formula, case, functional, remark, log10(A / s⁻¹) for the reaction from the adsorbed state at 250 °C, decadic logarithm of the rate coefficient in s⁻¹ for reaction out of the adsorbed state at 250 °C
"methylated a-SiO2 representing SiOCH, with surface densities of 2.8 nm⁻² for Si-CH3 and 1.4 nm⁻² for OH", "reaction O-H* + Ru(EtCp)2 → O-Ru(EtCp)* + EtCpH (Ru(EtCp)2 = bis(ethylcyclopentadienyl)ruthenium) at a full inhibitor layer of butylphosphonic acid (bound by BuPO3H2 + OH* → PC4H10O3* + H2O; 0.7 per nm²), supercell area 1.45 nm², p_gas = 10 Pa", transition-state theory on r2SCAN+rVV10, not checked against measurements; one patch of a glass that a learned potential made; the slab may have a lower form; with estimated vibrations, 13.2, -11.1
bare Ru(0001), "reaction [C2H3O2]* + Ru(EtCp)2 → EtCp* + [C2H3O2]Ru(EtCp)* (Ru(EtCp)2 = bis(ethylcyclopentadienyl)ruthenium) at a full inhibitor layer of acetic acid (bound by AcOH → C2H3O2* + ½ H2; 7.6 per nm²), 1.57 nm² cell, gas at 10 Pa", transition-state theory on r2SCAN+rVV10, "not checked against measurements; from a constrained structure, not a true saddle; with estimated vibrations", 12.8, -63.5
amorphous HfO2 with 6.7 OH/nm², "reaction [C6H6N]* + HfCp(NMe2)3 → NMe2* + [C6H6N]Hf(C5H5)(NMe2)2 (HfCp(NMe2)3 = (cyclopentadienyl)tris(dimethylamido)hafnium) at a full inhibitor layer of aniline (bound by aniline + OH* → C6H6N* + H2O; 4.2 per nm²), supercell area 1.19 nm², p_gas = 10 Pa", transition-state theory on r2SCAN+rVV10, "not checked against measurements; from a constrained structure, not a true saddle; one patch of a glass that a learned potential made; with estimated vibrations", 8.1, -25.1
clean Mo(110), "reaction [C6H5N]H* + SiH3(NiPr2) → [C6H5N]SiH3* + HNiPr2 (SiH3(NiPr2) = (diisopropylamino)silane) at a full inhibitor layer of aniline (bound by aniline → C6H6N* + ½ H2; 2.6 per nm²), supercell area 1.54 nm², p_gas = 10 Pa", transition-state theory on r2SCAN+rVV10, not checked against measurements; an unconfirmed saddle; with estimated vibrations, 12.0, -5.0
bare W(110), "reaction [C5H4N]* + Ru(tmm)(CO)3 → [C5H4N]Ru(tmm)(CO)2* + CO (Ru(tmm)(CO)3 = tricarbonyl(trimethylenemethane)ruthenium) at a full inhibitor layer of pyridine (bound by pyridine → C5H4N* + ½ H2; 4.7 per nm²), 1.48 nm² cell, gas at 10 Pa", transition-state theory on r2SCAN+rVV10, "not checked against measurements; from a constrained structure, not a true saddle; other bonds change too; with estimated vibrations", 10.4, -16.2
β-Si3N4(0001) with 6.0 OH/nm² and 6.0 NH/nm², "reaction O-H* + HfCp2Me2 → O-Hf(C5H5)Me2* + CpH (HfCp2Me2 = bis(cyclopentadienyl)dimethylhafnium), supercell area 1.50 nm², p_gas = 10 Pa", transition-state theory on r2SCAN+rVV10, this method missed its lab check on sticking probabilities; the slab has a lower form; with estimated vibrations, 12.0, -3.5
bare TiN(100), "reaction Ru(EtCp)2 → C14H17Ru* + H* (by C-H scission, on the surface's metal atoms; Ru(EtCp)2 = bis(ethylcyclopentadienyl)ruthenium) at a full inhibitor layer of butyltrihydroxysilane (bound by Si(nBu)(OH)3 → SiC4H11O3* + ½ H2; 5.6 per nm²), 1.78 nm² cell, gas at 10 Pa", transition-state theory on r2SCAN+rVV10, "not checked against measurements; a surface atom is drawn up, over an unknown barrier; from a constrained structure, not a true saddle; its electronic state is in doubt; with estimated vibrations", 13.5, -71.0